Computed values

crystal  space group  case  functional  remark  result  experimental value
Mo2Ir3Pt3  Pm  -  r2SCAN meta-GGA  -  atomic volume 14.9 Å^3/atom  -
Cr2SbTe6  #162  (11-20) slab, 14.0 Å film  HSE06 hybrid DFT  not the ground state  DOS within ~0.2 eV of EF 0.288 states/eV per atom; DOS spin polarization near EF 25.75 %; maximum local spin moment 3.179 Bohr magnetons  -
MgHfPd2  #225  Ti_Hf, 1 in 8  r2SCAN meta-GGA  -  cell length a 6.454 Å; average of the 8 shortest interatomic distances from the doping site 2.749 Å; relative change in volume per atom -0.962 %  -
Ba2ThAg2Se5  C2/m  La substituting for Ba, 1 in 6  HSE06 hybrid DFT  doubtful: it includes the strain energy of another functional's geometry  substitution energy 0.61 eV  -
Fe6BGe2  #189  neutral V_Ge, 27-atom cell, from the pure elements  TM  doubtful: it includes the strain energy of another functional's geometry  defect formation enthalpy ΔHf 2.56 eV  -
Ni3In  #194  (10-10) slab, 13.7 Å film  BEEF-vdW  doubtful: it includes the strain energy of another functional's geometry  surface energy 1.23 J m⁻²  -
Co2AlSi  #123  (110) slab, 7.6 Å film  HSE06 hybrid DFT  -  calculated energy gap 0.00 eV  -
LaAg2Zn  #166  (11-20) slab, 11.4 Å film  r2SCAN meta-GGA  -  surface energy 0.98 J m⁻²  -
CaY3Si8  P-4m2  -  r2SCAN meta-GGA  -  cell length a 4.240 Å; c-axis lattice parameter 13.19 Å  -
Ta2Fe3Sn  #194  In_Sn, 1 in 6  DFT (PBEsol)  -  DOS within ~0.4 eV of EF 0.983 states/eV per atom; DOS spin polarization near EF 5.57 %; total spin magnetic moment of the cell 27.53 Bohr magnetons; maximum local spin moment 1.591 Bohr magnetons  -
ScSbSe2Te  #8  two-dimensional structure, 3 layers  HSE06+D3(BJ)  -  calculated energy gap 0.00 eV  -
β-polonium  -  (10-10) slab, 8.2 Å film  N12-SX  -  DOS within ~0.2 eV of EF 0.228 states/eV per atom  -
Mn8Si  #139  -  SevenNet-l3i5 (machine-learned potential)  without LO-TO splitting  top zone-centre optical mode 324 1/cm  -
Pb3O4  Pbam  -  r2SCAN meta-GGA  -  calculated energy gap 1.35 eV  Pb3O4 (red lead, P42/mbc): band gap 2.14 eV
Ta2NiS4  #164  two-dimensional structure, 2 layers  PBEsol+DMFT  -  largest long-lived d-shell local moment in the paramagnetic state 0.454 Bohr magnetons; maximum instantaneous local moment of a d shell 1.042 Bohr magnetons; quasiparticle mass enhancement factor m*/mb 1.808  -
rock salt tin(II) selenide  -  P_Se, 1 in 16  r2SCAN meta-GGA  -  cell length a 5.989 Å; average of the 6 shortest interatomic distances from the doping site 2.861 Å; relative change in volume per atom -1.634 %  -
CsCuF3  #140  -  PET-MAD-S 1.6 (machine-learned potential)  -  elastic stiffness constant C44 28.82 GPa; VRH Poisson's ratio 0.276; polycrystalline longitudinal elastic wave velocity vl 3.609 km/s; transverse elastic wave velocity in the polycrystal 2.008 km/s; Debye temperature from elastic wave velocities 262.6 K  -
Ga7P3As3Sb  #8  -  MS-B86bl  -  calculated HOMO-LUMO energy gap ΔEHL 0.025 eV  -
PbF3  #225  (001) slab, 18.0 Å film  DFT-LDA  -  calculated lowest direct bandgap 2.726 eV  -
MgPt5As  #123  Sb_As, 1 in 4  DFT (PBEsol)  -  DOS within ~0.4 eV of EF 0.446 states/eV per atom  -
Bi4Sb2SeTe8  #8  -  sX-LDA  -  calculated lowest direct bandgap 0.589 eV  -
ScIn6GaN8  #6  -  HSE06 hybrid DFT  -  calculated maximum bandgap in the neighbourhood of the Fermi energy 1.298 eV; calculated HOMO-LUMO energy gap ΔEHL 1.298 eV  -
W3Mo2  Fmmm  (010) surface, 4.5 Å film  optB88-vdW  doubtful: it includes the strain energy of another functional's geometry  surface energy 3.11 J m⁻²  -
Hf5Fe4Al  P4/mmm  (110) surface, 8.8 Å film  DFT (PBEsol)  -  surface energy 2.19 J m⁻²  -